Simulation summary

| formula | case | theory | remark | net spin moment (charge state 0) [μB] | length of the C atom's shortest bond, to O (charge state 0) [Å] | intrinsic atomic orbital (IAO) charge of the C atom (charge state 0) [e] |
|---|---|---|---|---|---|---|
| C interstitial near the nitrided SiO<sub>2</sub>/4H-SiC interface on the polar (0001) and (000-1) faces | 2.2 Å into the amorphous SiO2 from interface 2, the C face, (000-1), of 4H-SiC against nitrided SiO2, bonded to 1 O + 1 Si at charge +2, bonded to 1 O + 2 Si at charge -2 | HSE | one site in one model | 0.00 | 1.211 | -0.19 |